Calculated properties

indium arsenide (space group F-43m), ISF lying in the (111) plane, free-hole density of 10×10²⁰ /cm³; r2SCAN; dilatation normal to the fault plane 0.03 Å
H in place of O in the a-HfO2 stack between TaN(001) electrodes, with an added 4.8 O/nm², interface 1, 1.9 Å from the electrode's outermost plane, site bonded to 2 Hf and 1 Ta, 8.0×10¹³ /cm²; LAK (remark: one site in one model; the defect moves or rebonds away from this site; not checked against measurements); formation energy with EF at the electrode Fermi level, relative to H2 and O2 molecules 3.73 eV
aqueous-phase [MoO2(C2H5O2)(OH)(H2O)], distorted octahedral, singlet, ligand bound by 1 alcohol O and 1 alcohol OH, protonated at coordinated alcohol O; ligand, in any protonation state: ethylene glycol; B3LYP-D4/C-PCM with no outer waters; highest normal-mode frequency (harmonic) 3832 cm⁻¹
SnH4 on hydroxylated α-cristobalite SiO2(101) with 4.9 Q3 silanols per nm², intact molecule, surface coverage 0.61 nm^-2; r2SCAN+rVV10; d_min(Sn_ads···O_surf), nonbonded 3.38 Å; largest Δd(Sn-H) on adsorption 0.005 Å
(111) facet of NiSi, Ni/Si-terminated, with adsorbed CH3O, supercell area of 1.16 nm²; rev-vdW-DF2 (remark: not checked against measurements; may be far too high, as forms that rebuild the surface were set aside); Ē_f per adsorbate (θ = 10.4 nm⁻², zero of energy: CH4(g), H2O(g), H2(g)) 0.45 eV
dissociative attachment process e + MoHF → F⁻ + MoH in the gas phase; CCSD(T)//ωB97X-D3(BJ) (remark: not checked against measurements); thermodynamic energy threshold E_thr at 0 K 1.67 eV
wurtzite-type ZnO with cadmium substituted on 4.17% of the cation sites, fully relaxed, one Zn46Cd2O48 SQS, lowest unconstrained polarization switching pathway found for 48 f.u.; r2SCAN (remark: not checked against measurements); polarization reversal barrier 58.9 meV per formula unit
Si-Si oxidation in the SiH2(OH)-SiH2F silicon cluster model by H2O2(aq), stepwise oxidation mechanism, 3 additional explicit waters, etchant concentration 1 mol/L; ωB97M-V/C-PCM//B3LYP-D4 (remark: this method missed its lab check; in ωB97M-V/SMD it lies below a neighboring minimum, so is no barrier from that side); Gibbs free energy of the first transition state (Si-O bond formation and H transfer) relative to the separated reactants at 25 °C 35.4 kJ/mol
amorphous InGaO_x (In/Ga = 1/5), O atom (bonded to 1 In and 3 Ga; 3.67 Å from the defect) at interstitial H (charge +1; as a hydroxyl; nearest metals Ga at 2.4 Å, Ga at 2.6 Å, In at 2.7 Å, Ga at 2.9 Å and Ga at 3.6 Å); HSE06 on r2SCAN geometries (remark: such values missed their lab check; a learned potential made the glass; the sign means little, as η is near 1); C_Q (e²qQ/h) of ¹⁷O -1.72 MHz
LaAg2Si2 (space group I4/mmm), r2SCAN structure; r2SCAN with spin–orbit coupling + Boltzmann transport with a constant mean free path (remark: not checked against measurements); orbital MR (B ⊥ I, Bλ = 100 T nm, three-axis average) 0.72 %; orbital MR (B ⊥ I, Bλ = 1000 T nm, three-axis average) 20 %; orbital Δρ/ρ (B ∥ I, three-axis average, Bℓ = 100 T nm) 0.50 %; orbital Δρ/ρ (B ∥ I, three-axis average, Bℓ = 1000 T nm) 16 %
amorphous InGaZnO_x (In/Ga/Zn molar ratio 2/1/2), In atom (bonded to 6 O at 2.11 to 2.23 Å), defect-free quenched configuration #2; HSE06 on r2SCAN geometries (remark: such values missed their lab check, which had only other elements; a learned potential made the glass); C_Q(¹¹⁵In) 127 MHz
reaction CH3C(CH2)CHC(CH2)(CH3)O* → dmpd* + O* on Ru(10-15), dmpd: 2,4-dimethylpentadienyl; rev-vdW-DF2 (remark: not checked against measurements); energy of reaction with all species adsorbed separately -1.84 eV
P6₃mc phase of GaN with 2.08% of its gallium atoms replaced by magnesium (9.2×10²⁰ cm⁻³), periodically doped with neutral impurities, r2SCAN cell parameters from before doping, excluding SOC; TASK on r2SCAN geometries (remark: the same calculation in HSE06 missed its lab check); calculated change in the gap between the host-like VBM and CBM on doping 0.037 eV
wurtzite zinc oxide, Mg(Zn)-H(i) pair, charge +1, Cs symmetry, local vibrational mode: the 2nd highest of 7 found about its light atoms, a bend or wag of H across its bond to O; PBEsol at r2SCAN's lattice; wave number within the harmonic approximation 659 cm⁻¹
β-silicon nitride (space group P63/m), V(Si) defect, total magnetic moment 0 μB for q = -2 and 1 μB for q = -3; HISS (remark: a lower electronic state was found; such values missed their lab check); energy released on relaxing charge state -2 from the equilibrium geometry of charge state -3 to its own 2.78 eV; energy released on relaxing charge state -3 from the equilibrium geometry of charge state -2 to its own 3.49 eV
gaseous RhBr⁻, doublet, anion of: rhodium monobromide; ωB97X-D3(BJ); net Hirshfeld charge on the Rh atom -0.45 e; net Hirshfeld charge on the Br atom -0.55 e; Hirshfeld spin density on Rh 0.98; Hirshfeld spin density on Br 0.02
InGaZnO4 (amorphous, low density, 4.75 g/cm³), O atom (bonded to 1 In, 1 Ga and 1 Zn; 3.88 Å from the defect) at an O vacancy (charge +2; the missing O was bonded to 2 In and 1 Ga; nearest metals In at 2.2 Å, Ga at 2.3 Å, Zn at 2.8 Å and In at 3.3 Å); r2SCAN (remark: such values missed their lab check; a learned potential made the glass; includes a lasting rearrangement of the glass); C_Q (e²qQ/h) of ¹⁷O 4.44 MHz; quadrupolar asymmetry parameter ηQ 0.27
freestanding (0001)-oriented film of wurtzite GaN (P63mc, 3 cation layers thick), 2×2 supercell, 3 OH⁻ adsorbed on the positive surface and as many H⁺ on the negative surface per 35 Å² cell; r2SCAN+rVV10 (remark: not checked against measurements; sensitive to the arrangement of H); difference in vacuum energy level, positively poled face minus negatively poled face 2.42 eV
amorphous InZnO_x (In/Zn = 1/1), nearest metal to an H on metal at an O vacancy holding one H (charge +1); LAK ΔSCF on r2SCAN geometries (remark: not checked against measurements; a learned potential made the glass; some sites include a lasting rearrangement of the glass); 1σ width of the In 3d core-level shift (CLS) distribution for the 6 sites where that species is In 0.28 eV; 1σ width of the Zn 2p core-level shift (CLS) distribution for the 6 sites where that species is Zn 0.12 eV
Cl at the Σ5 (210)[001] symmetric tilt grain boundary in bcc Mo, one solute atom per 0.89 nm²; RPBE (remark: the same calculation in r2SCAN missed its lab check); lowest segregation energy, referenced to a substitutional site in bulk Mo (negative values favour segregation) -2.34 eV
clean (100)-oriented TiN surface, N atom (bonded to 3 H, and to Ti of the surface) of intact adsorbed NH3, adsorption density 0.86 nm⁻²; RPBE ΔSCF on r2SCAN+rVV10 geometries (remark: its lab check passed, but had no case like this); binding energy Eb of the nitrogen 1s level with respect to the Fermi energy after calibration to one experimental line 400.67 eV; N 1s binding energy shift relative to the substrate peak 3.45 eV
BH2OC(CH3)(CHC(CH3)(O))/Ir(211); optB88-vdW//rev-vdW-DF2 (remark: the same calculation in rev-vdW-DF2 missed its lab check on binding energies; a bond is so stretched that an adsorbate may be little more than its pieces; some starts fell apart, so it may be short-lived); ΔG of adsorption at 200 °C and a pressure of 10 Pa, harmonic adsorbate model -1.28 eV; ΔG of adsorption at 300 °C and a pressure of 10 Pa, harmonic adsorbate model -0.99 eV; ΔG of adsorption at 400 °C and a pressure of 10 Pa, harmonic adsorbate model -0.71 eV
amorphous InGaO_x (In/Ga = 3/1), O atom (bonded to 4 In; 3.02 Å from the defect) at an O vacancy (charge 0; the missing O was bonded to 3 In; nearest metals In at 1.7 Å, In at 2.0 Å, In at 2.1 Å, In at 3.7 Å and In at 3.7 Å); HSE06 on r2SCAN geometries (remark: such values missed their lab check; a learned potential made the glass; the structure isn't a minimum in HSE06; it may ionize in a larger cell; the sign means little, as η is near 1); C_Q (e²qQ/h) of ¹⁷O 2.10 MHz
SiBrCl2(ads) → SiCl2(ads) + Br(ads) on C54-TiSi2(131) (Si/Ti termination, a < b < c); rev-vdW-DF2 (remark: not checked against measurements); energy of reaction with all species adsorbed separately -1.10 eV
zinc-blende InP (space group F-43m), S on P's site, charge +1, no free-carrier scattering; PBEsol (partly with r2SCAN force constants) + T-matrix and Boltzmann transport (remark: the same calculation in r2SCAN missed its lab check on dopants that give free carriers; the defect's scattering is probably a little low); lattice thermal conductivity at 300 K for a defect concentration of 1 × 10¹⁷ cm⁻³ 51.1 W/(m K); lattice thermal conductivity κL (300 K, 1e18 defects/cm³) 50.9 W/(m K); lattice thermal conductivity (LTC) with 1 × 10^19 defects/cm^3 at T = 300 K 48.9 W/(m K); lattice thermal conductivity at 300 K for a defect concentration of 1 × 10²⁰ cm⁻³ 38.0 W/(m K); κL at 300 K with 1 × 10²¹ defects/cm³ 20.1 W/(m K)
zinc-blende gallium arsenide (space group F-43m); HSE06; distance between Ga and its 4 nearest As neighbours 2.45 Å; Ga–As stretching force constant for the 4 nearest As neighbors 6.1 eV/Å²
isolated neutral Se–Pt diatomic system, lowest-lying electronic state obtained; scalar-relativistic r2SCAN; highest occupied molecular orbital (HOMO) energy at r = 0.8 Å -5.97 eV; highest occupied molecular orbital (HOMO) energy at r = 0.9 Å -5.90 eV; highest occupied molecular orbital (HOMO) energy at r = 1 Å -5.07 eV; highest occupied molecular orbital (HOMO) energy at r = 1.1 Å -5.58 eV; highest occupied molecular orbital (HOMO) energy at r = 1.2 Å -5.45 eV; highest occupied molecular orbital (HOMO) energy at r = 1.3 Å -5.32 eV
CH3C(O)CHCO adsorbed on Cu(111); detailed balance with unit sticking on rev-vdW-DF2 (remark: this method missed its lab check on binding energies); log10 of the desorption rate constant in s⁻¹ at 200 °C 8.7; log10 of the desorption rate constant in s⁻¹ at 300 °C 10.3; log10 of the desorption rate constant in s⁻¹ at 400 °C 11.4
monoclinic hafnium oxide, W(i) defect, charge +1, spin 1/2, about C1 symmetry, nucleus: O with 1 W at 2.10 Å and 3 Hf at 2.10 to 2.19 Å, 2.1 Å from the atom with the most spin, mean of 2 alike; r2SCAN on HSE06 geometries; quadrupolar coupling constant χ of oxygen-17 -2.59 MHz; N↑ − N↓ in the atom's Voronoi cell 0.028 electrons
amorphous InGaZnO_x (In/Ga/Zn molar ratio 1/4/1), Ga atom (bonded to 6 O; 3.15 Å from the defect) at an O vacancy holding two H (charge 0; as two H on metals; the missing O was bonded to 1 In and 2 Ga; nearest metals Ga at 2.1 Å, Ga at 2.4 Å, In at 2.5 Å, Ga at 2.9 Å and Ga at 3.3 Å); r2SCAN (remark: such values missed their lab check; a learned potential made the glass; the sign means little, as η is near 1); C_Q(⁷¹Ga) -17.6 MHz; quadrupolar asymmetry parameter ηQ 0.99
Hdmap adsorbed on Al/Ni-terminated NiAl(110), Hdmap: 1-dimethylamino-2-propanol; rev-vdW-DF2 (remark: this method missed its lab check); energy of adsorption (negative = exothermic) -1.10 eV; formation energy referenced to gas-phase CH4, H2O, NH3 and H2 3.41 eV
TiCl4 on AlN(0001) with 0.75 F per top Al atom, intact molecule, surface coverage 1.00 nm^-2; ωB97M-V//r2SCAN+rVV10 (remark: not checked against measurements; the slab has an unscreened polarization field; a bond of the surface opens); adsorption energy, defined as E(adsorbate/surface) − E(surface) − E(free adsorbate) -2.61 eV